Computed values

| Compound | Symmetry | Case | Theory | Remark | Result |
|---|---|---|---|---|---|
| Al3GaNAs3 | Cm | - | SevenNet-0 (machine-learned potential) | - | energy of mixing ΔE_mix (reference states: Ga4NAs3 and Al4NAs3, both in space group I-42m) -11.18 meV atom⁻¹ |
| 3C-aluminium nitride(110) surface | - | d_slab = 4.7 Å | DFT-PBE | - | surface formation energy 2.30 J/m² |
| manganese(II) metaphosphate | P-31m, no. 162 | - | DFT-PBEsol | - | theoretical E_gap 2.08 eV |
| FeCoSi2 | P21, no. 4 | - | DFT-PBE | - | theoretical E_gap 0.00 eV |
| InGa5P6 | P1, no. 1 | neutral P vacancy (site 3 of 6), simulation box of 24 atoms | hybrid DFT (HSE06) | - | theoretical widest band gap in the vicinity of the Fermi level 0.380 eV; theoretical energy separation between the highest filled and lowest empty states 0.000 eV |
| Li4MgHg2Ge | R3m | (11-20) surface, 4.6 Å film | DFT-PBEsol | - | E_vac − E_F 3.54 eV |
| zinc selenate | P2/c, no. 13 | - | HSE06@PBE | - | theoretical smallest direct gap 2.233 eV |
| RhCuAl2 | C2/m, no. 12 | - | PET-MAD-S 1.6 (machine-learned potential) | - | bulk modulus K 136 GPa |
| ordered Hf0.5Zr0.5O2 | P21/m, no. 11 | - | DFT (LDA) | - | mean atomic volume 10.7 Å^3/atom |
| ordered Hf0.5Zr0.5N(110) surface | P4/mmm, no. 123 | d_slab = 6.8 Å | DFT-PBEsol | - | nearest-neighbor distance averaged over all atoms 2.199 Å; geometric slab thickness excluding atomic radii 4.719 Å; shortest interatomic distance d_min 2.119 Å |
| SrCu2Sb2 | P4/nmm, no. 129 | - | DFT-PBE | - | DOS near E_F (about ±0.4 eV) 0.263 states/eV per atom |
| tr6-calcium disilicide | - | Sr-for-Ca substitution, substitution level 1/8 | DFT-PBEsol | - | DOS near E_F (about ±0.4 eV) 0.193 states/eV per atom |
| Ti2C | R-3m | (11-20) surface, 7.6 Å film | DFT (LDA) | - | DOS near E_F (about ±0.2 eV) 1.065 states/eV per atom |
| ordered Cd0.5Hg0.5S0.5Se0.5 | P3m1, no. 156 | neutral Cd vacancy, relative to the pure elements, supercell of 36 atoms | DFT-PBE | - | defect formation energy 3.08 eV |
| silicon(IV) selenide | Ibam, no. 72 | neutral F at an interstitial site, simulation box of 36 atoms | PBE+D3(BJ) | - | max. displacement of host atoms 0.645 Å |
| MgPb(110) surface | P4/mmm, no. 123 | d_slab = 10.4 Å | DFT-PBE | - | nearest-neighbor distance averaged over all atoms 3.235 Å; geometric slab thickness excluding atomic radii 8.043 Å; shortest interatomic distance d_min 3.210 Å |
| CdZnTe2 | P-4m2 | neutral Cd vacancy, 32-atom cell | DFT (LDA) | - | theoretical widest band gap in the vicinity of the Fermi level 0.929 eV; theoretical energy separation between the highest filled and lowest empty states 0.000 eV |
| In2AlPAs2 | Cm | (010) surface, 8.4 Å film | HSE06@PBE | - | ionization potential (IP) 5.57 eV |
| CuPt-ordered GaP0.5As0.5 | - | - | PBE+D3(BJ) | - | mean atomic volume 21.9 Å^3/atom |
| CrMoCN(11-20) surface | P-6m2, no. 187 | d_slab = 6.9 Å | DFT-PBE | doubtful | E_vac − E_F 3.81 eV |
| WMo2Re2S10 | Cm, no. 8 | two-dimensional (2D) nanosheet, number of layers: 1 | PBE+D3(BJ) | - | ionization potential (IP) 4.65 eV |
| ordered Sn0.4Ge0.6S0.4Te0.6(010) surface | Cm, no. 8 | d_slab = 4.1 Å | DFT-PBEsol | - | surface formation energy 0.25 J/m² |
| tetragonal ZrOS | P4/nmm | neutral O interstitial, 24-atom cell, from the pure elements | SevenNet-l3i5 (machine-learned potential) | - | defect formation energy -0.32 eV |
| GeSi5N8 | I-4 | - | DFT-PBEsol | - | cell parameter a 6.502 Å; c-axis lattice parameter 6.548 Å |